Simulation summary

## Ba2RuF8 in C2/m
r2SCAN results
⟨V_Bader⟩(Ba): 24.5 Å^3
⟨V_Bader⟩(Ru): 10.7 Å^3
⟨V_Bader⟩(F): 16.3 Å^3

## Ti3Fe2In in P4/mmm
r2SCAN results
⟨V_Bader⟩(Ti): 11.2 Å^3
⟨V_Bader⟩(Fe): 17.7 Å^3
⟨V_Bader⟩(In): 23.9 Å^3

## Hf3AsP2 in P63/mmc
r2SCAN results
⟨V_Bader⟩(Hf): 13.5 Å^3
⟨V_Bader⟩(As): 25.1 Å^3
⟨V_Bader⟩(P): 22.5 Å^3

## InSn2Se4 in I-42d
r²SCAN+rVV10 results
⟨V_Bader⟩(In): 19.9 Å^3
⟨V_Bader⟩(Sn): 21.5 Å^3
⟨V_Bader⟩(Se): 33.2 Å^3

## Sr2Au5Sn3 in Ibam
r2SCAN results
⟨V_Bader⟩(Sr): 20.1 Å^3
⟨V_Bader⟩(Au): 27.2 Å^3
⟨V_Bader⟩(Sn): 23.0 Å^3

## LiMgPtAl in F-43m
r2SCAN results
⟨V_Bader⟩(Li): 3.3 Å^3
⟨V_Bader⟩(Mg): 5.7 Å^3
⟨V_Bader⟩(Pt): 39.5 Å^3
⟨V_Bader⟩(Al): 10.9 Å^3

## BaCu6Te6Se in P2
r2SCAN results
⟨V_Bader⟩(Ba): 27.4 Å^3
⟨V_Bader⟩(Cu): 14.8 Å^3
⟨V_Bader⟩(Te): 33.5 Å^3
⟨V_Bader⟩(Se): 23.4 Å^3

## Y4C2SbS in P-6m2
r2SCAN results
⟨V_Bader⟩(Y): 14.9 Å^3
⟨V_Bader⟩(C): 21.0 Å^3
⟨V_Bader⟩(Sb): 36.9 Å^3
⟨V_Bader⟩(S): 26.9 Å^3